DFT results

A zirconium atom occupying a gallium lattice site (4-fold site) in Ca$_2$Ga$_2$O$_5$ in Ima2 (1 in 8) was studied in HSE06, where its calculated maximum gap around the Fermi energy equals 3.583 eV and its calculated E$_{LUMO}$ − E$_{HOMO}$ equals 0.000 eV.

A gallium atom occupying a calcium lattice site in CaAl$_2$O$_4$ in P2$_1$/m (1 in 4) was studied in LDA (remark: doubtful: it includes the strain energy of another functional's geometry), where its substitution energy equals 5.8 eV.

a Ta$_2$Co$_3$Si(10$\bar{1}$0) slab in P6$_3$/mmc (12.5 Å film) was studied in HISS (remark: doubtful: it includes the strain energy of another functional's geometry), where its E$_{surf}$ equals 3.4 J m-2.

The (11-20) surface of Mo2Ru5 in R-3m (5.4 Å film) was studied in PET-OMat-S (machine-learned potential), where its E$_{surf}$ equals 2.5 J m-2.

KFeS3 in R-3m was studied in r2SCAN, where its ρ equals 2.968 g/cm³, its mean nearest-neighbour distance equals 2.417 Å, its a equals 6.072 Å, its lattice constant c equals 20.10 Å and its mean nearest-neighbour (NN) distance of iron for a coordination number of 6 equals 2.223 Å.

A neutral selenium antisite on the cadmium site (site 1 of 2) in Cd$_3$SnSe$_4$ in P4/mmm (32-atom cell) was studied in HSE06, where its density of states within about 0.4 eV of the Fermi energy equals 0.061 states/eV per atom.

The (010) surface of Y2Fe2CSn2 in C2/m (6.1 Å film) was studied in HSE06, where its calculated band gap equals 0.0 eV.

Within r2SCAN, a germanium atom occupying a carbon lattice site (site 1 of 2) in Ta$_4$AlC$_3$ MAX phase (4.17% Ge) is found to have a density of states within about 0.4 eV of the Fermi energy of 0.308 states/eV per atom.

Within HSE06, Hg$_2$As$_3$Br in C2/c (remark: doubtful: it includes the strain energy of another functional's geometry) is found to have a heat of formation of -0.2 eV atom⁻¹.

Within PBEsol, a (110) film of RuCo2Al (about 8 Å thick, with Ga for the outermost Al) is found to have a net spin moment of 1.0 Bohr magnetons per atom.

Within MACE-MPA-0 (machine-learned potential), ordered ZnS$_{0.8}$Se$_{0.2}$ in I$\bar{4}$m2 is found to have a volume of 21 Å³/atom.

Within r2SCAN, Au substituting for Pd (site 2 of 3) in YSc4Pd5 in P4/mmm (1 in 20) is found to have an a of 3.353 Å, a lattice constant c of 16.57 Å, an average distance from the dopant site to its 13 nearest neighbors of 3.098 Å and a relative variation of the volume per atom of 0.410 %.